Calculated properties

r2SCAN run on Fe₁₄CoGe (Cmmm), (110) slab finished: surface energy = 2.4 J/m2